Calculated properties

FeAg3 (Pm-3m) by PET-OMat-S (machine-learned potential) (remark: not the ground state) -> minimum optical phonon frequency ω_min at the Γ point (imaginary modes negative) 99.37 cm^-1
Fe5Tl (P4/mmm) by PET-OMat-S (machine-learned potential) -> minimum optical phonon frequency ω_min at the Γ point (imaginary modes negative) 72.12 cm^-1
CdHg2ZnTe4 (R3m) by PET-MAD-S 1.6 (machine-learned potential) -> minimum optical phonon frequency ω_min at the Γ point (imaginary modes negative) -35.90 cm^-1
TaMoCo8Al2 (P3m1) by SevenNet-l3i5 (machine-learned potential) -> minimum optical phonon frequency ω_min at the Γ point (imaginary modes negative) -48.54 cm^-1
HfAgCuAl (F-43m) by DFT (PBEsol) -> minimum optical phonon frequency ω_min at the Γ point (imaginary modes negative) 123.7 cm^-1
Cd3Be2Se5 (Imm2) by DFT (PBEsol) -> minimum optical phonon frequency ω_min at the Γ point (imaginary modes negative) 32.42 cm^-1
Mg4HgSe5 (R-3m) by PET-MAD-S 1.6 (machine-learned potential) -> minimum optical phonon frequency ω_min at the Γ point (imaginary modes negative) -37.02 cm^-1
NaAcFeH6 (P3m1) by DFT (PBEsol) -> minimum optical phonon frequency ω_min at the Γ point (imaginary modes negative) 144.4 cm^-1